First-principles data

Q: What does PET-OMat-S (machine-learned potential) give for tetragonal Co2NiPt (P4mm)?
A: The volume is 12.2 Å³ per atom.